Simulation summary

compound; symmetry; system; method; remark; formation energy E_f [eV]
GaSc5N6; P-6m2; neutral Va_N (site 4 of 4), 36-atom cell, from the pure elements; DFT-PBEsol; -; 2.46
Ga2Al2SiO8; C2/m; neutral Va_Al, 26-atom cell, from the pure elements; DFT-r2SCAN; doubtful: it includes the strain energy of another functional's geometry; 13.27
In3Al2As3Sb2; Cm; neutral In_i, 30-atom cell, from the pure elements; r²SCAN+rVV10; doubtful: it includes the strain energy of another functional's geometry; 2.12
Ta3NbSi4C8; P3m1; neutral Nb_Si (site 2 of 4), 48-atom cell, from the pure elements; DFT-r2SCAN; doubtful: it includes the strain energy of another functional's geometry; 0.37
Hf2SSe3; P3m1; neutral Va_Se (site 1 of 6), 36-atom cell, from the pure elements; MACE-MPA-0+D3(BJ) (machine-learned potential); -; 3.19
Mo2GaC MAX phase; P6_3/mmc; neutral Va_Ga, 32-atom cell, from the pure elements; PET-OMat-S (machine-learned potential); -; 2.15
Ga3Al3AsSb5; P1; neutral As_Sb (site 3 of 5), 24-atom cell, from the pure elements; PBE+D3(BJ); doubtful: it includes the strain energy of another functional's geometry; -0.65
CuAu-I ordered InGaAs2; -; neutral Va_Ga, 32-atom cell, from the pure elements; revPBE; doubtful: it includes the strain energy of another functional's geometry; 2.56
Sn2SSe3; Pm; neutral Sn_Se (site 2 of 3), 24-atom cell, from the pure elements; PBE+D3; doubtful: it includes the strain energy of another functional's geometry; 0.97
D024 ThPd3; -; neutral H_i, 32-atom cell, Pd-rich; MACE-MPA-0 (machine-learned potential); -; 0.26
W4Se5Te3; Pm; neutral Va_Te (site 2 of 3), 24-atom cell, from the pure elements; DFT (LDA); doubtful: it includes the strain energy of another functional's geometry; 2.97
In2Al2AsSb3; Pm; neutral Al_In (site 4 of 4), 32-atom cell, from the pure elements; PBE+D3(BJ); doubtful: it includes the strain energy of another functional's geometry; -0.17
Ge2Sn; P3m1; neutral Ge_Sn (site 3 of 4), 36-atom cell, Sn-rich; DFT-PBE; -; -0.39
Ti3CN2; P-3m1; neutral Va_N, 24-atom cell, from the pure elements; PET-OMAD-S (machine-learned potential); -; 3.13
Sn4S5Se3; Pm; neutral Va_Se (site 2 of 3), 24-atom cell, from the pure elements; PBE+D3(BJ); -; 1.27
α-cristobalite SiO2; P4_12_12; neutral Va_Si, 24-atom cell, O-rich; PW91; doubtful: it includes the strain energy of another functional's geometry; 6.86
rhombohedral Sb2Se3; -; neutral Va_Se (3-fold site), 35-atom cell, Sb-rich; PBE+D3(BJ); -; 1.18
Ge3N4; I-43d; neutral H interstitial, 28-atom cell, Ge-rich; PET-OMat-S+D3(BJ) (machine-learned potential); -; 0.13
SnSi5; P2_1/m; neutral Va_Si (site 1 of 5), 24-atom cell, Sn-rich; DFT-PBEsol; -; 2.14
InGa2AlO6; Cm; neutral O vacancy (next to 1 Al and 2 Ga), 30-atom cell, from the pure elements; WC; -; 5.39
ZrSiS; P4/nmm; neutral S_i, 24-atom cell, from the pure elements; DFT-PBE; doubtful: it includes the strain energy of another functional's geometry; 4.80
YScInN3; Imm2; neutral Sc_In, 30-atom cell, from the pure elements; DFT (LDA); doubtful: it includes the strain energy of another functional's geometry; -4.43
BiSb3Te6; Cm; neutral Te vacancy (site 4 of 6), 30-atom cell, from the pure elements; DFT (LDA); -; 1.21
fluorite-type CoSi2; Fm-3m; neutral N_i, 24-atom cell, Si-rich; DFT-PBE; doubtful: it includes the strain energy of another functional's geometry; 2.17
AlIn3P2As2; Pm; neutral Va_Al, 32-atom cell, from the pure elements; PET-OMat-S (machine-learned potential); -; 4.11
Si5C3Ge2; Cm; neutral Ge_Si (site 1 of 5), 30-atom cell, from the pure elements; DFT-PBE; -; 0.71
BaO2; Immm; neutral Li interstitial, under -1.6% of biaxial strain in the (100) plane, 24-atom cell, O-rich; DFT-PBEsol; -; 1.18
trirutile MgTa2O6; -; neutral Va_O (site 2 of 2), 36-atom cell, from the pure elements; SevenNet-0 (machine-learned potential); -; 5.80
Cd2SSe; P3m1; neutral S vacancy (site 1 of 2), 32-atom cell, from the pure elements; DFT-PBEsol; -; 2.91
Be12Ti; C2/m; neutral Va_Be (12-fold site), 26-atom cell, Ti-rich; DFT-PBE; doubtful: it includes the strain energy of another functional's geometry; 1.47
Na3Cl2I; P-3m1; neutral Va_Na (next to 3 Cl and 3 I), 24-atom cell, from the pure elements; DFT-PBE; -; 3.19
As2S3; C2/m; neutral Va_S (site 3 of 3), 30-atom cell, As-rich; PBE+D3; doubtful: it includes the strain energy of another functional's geometry; 0.92